DFT results

monoclinic Y₂C₂N₄O (C2/c, No. 15)
functional: HSE06@PBE
calculated smallest direct gap: 4.978 eV